Calculated properties

formula; case; functional; remark; log10 of the net rate per site in s⁻¹, ignoring competing reactions (150 °C); log10 of the net rate per site in s⁻¹, ignoring competing reactions (250 °C); log10 of the net rate per site in s⁻¹, ignoring competing reactions (350 °C); log10 of the net rate per site in s⁻¹, ignoring competing reactions (450 °C)
amorphous Si3N4 with 4.3 NH2 and 4.3 NH per nm², carrying the product of N-H* + MoO2(acac)2 → N-MoO2(acac)* + Hacac; reaction MoO2(acac)* + H2 → MoHO2* + Hacac, 2.33 nm² cell, gas at 10 Pa; transition-state theory on ωB97M-V//r2SCAN+rVV10; "not checked against measurements; its edge-sharing tetrahedra may be unusually reactive; one patch of a glass that a learned potential made; the precursor's own reaction is doubtful; the reference surface relaxed to a lower form; the slab has a lower form"; -15.8; -12.2; -9.8; -8.1